According to rev-vdW-DF2//r²SCAN+rVV10, the reaction HCl(g) → Cl(surface) + 1/2 H2(g) on initially clean Cu(110) after adsorption of 1.4 Cl atoms per nm² (0.72 nm² surface cell) (remark: r2SCAN+rVV10 missed its lab check) has a mean differential reaction energy over the range from zero to this coverage of -1.32 eV.